DFT results

Al8AsPSb6 in Amm2 (+5.4% [001]/[100] shear strain) was studied in HSE06, where its calculated smallest direct gap equals 1.359 eV.
Within PBE, alpha-titanium in P63/mmc is found to have a lowest optical phonon at the zone centre (negative if imaginary) of 132.9 cm⁻¹.